Computed values

With r²SCAN+rVV10, we obtain for a freestanding ZrO2 membrane with (110) faces and 10 cation layers, derived from the monoclinic P21/c polymorph (adsorbate-free) (remark: not checked against measurements) a σ_surf along the 5.29 Å cell vector (tension-positive convention) of -2.64 N/m, a surface stress in the in-plane direction orthogonal to the 5.29 Å edge of the surface cell (positive values tensile) of 1.56 N/m and a magnitude of the surface shear stress along the 5.29 Å cell edge of 0.24 N/m.